DFT results

According to PBEsol on HSE06 geometries, a Cd–P defect pair (CdGa–PN) in wurtzite GaN (charge 0, spin 1/2, about Cs symmetry, nucleus: Ga with 4 N at 1.93 to 1.95 Å, 4.91 Å from the atom with the most spin, mean of 2 alike) has a nuclear quadrupole coupling constant (NQCC) of gallium-69 of -5.22 MHz and a ∫(ρ↑ − ρ↓) dV over the atom's Voronoi cell of 0.004 electrons.